Calculated properties

CCCO(ads) on Cu(111)
functional: rev-vdW-DF2
remark: this method missed its lab check
E_f [CH₄(g)/H₂O(g)/H₂(g) reference]: 6.38 eV

SiH3(NMe2) adsorbed on Si(100)-(2×1), with one Cl on each dimer atom, coverage 0.85 per nm², intact
functional: r2SCAN+rVV10
sum of the net atomic Bader charges over the adsorbate: 0.03 e
adsorption-induced vacuum level shift: -0.09 eV

amorphous In-Zn oxide (In:Zn = 1:3), Zn atom (bonded to 4 O at 1.97 to 1.98 Å), defect-free, quenched sample 1
functional: LAK on r2SCAN geometries
remark: such values missed their lab check; a learned potential made the glass
⁶⁷Zn C_Q: 18.3 MHz

hydroxylated monoclinic HfO2(-111), with 2.3 terminal OH and 2.3 bridging OH per nm², S atom (bonded to H and C, and to Hf of the surface; donating an H bond to O) of intact adsorbed BuSH, coverage 0.76 per nm²
functional: r2SCAN+rVV10
S–H bond length: 1.37 Å
S–C bond length: 1.82 Å
sulfur–hafnium bond distance to the surface: 2.85 Å
H···O distance as donor D in D–H···O: 1.87 Å
height z (z = 0 at the top heavy atom of the adsorbate-free surface): 1.0 Å